H interstitial in an amorphous In-Ge mixed oxide (In:Ge = 5:1 by moles of metal), N = 155 atoms, sample 3, EF − E_CBM = 0, with respect to ½H2
functional: HSE06 (relaxed in HSE06)
remark: a learned potential made the glass; not checked against measurements
formation energy at the most stable site (charge +1): -1.18 eV
formation energy at the most stable site (charge -1, counting only the hydride at -1): 0.96 eV
formation energy at the most stable site (charge -1, as a hydroxyl beside two trapped electrons): 0.15 eV

H interstitial in an amorphous In-Si mixed oxide (In:Si = 5:1 by moles of metal), sample mean, EF at the conduction-band edge, referenced to ½H2
functional: HSE06 (relaxed in HSE06)
remark: a learned potential made the glass; not checked against measurements
formation energy at the most stable site (charge +1): -1.30 eV
formation energy at the most stable site (charge -1, counting only the hydride at -1): 0.64 eV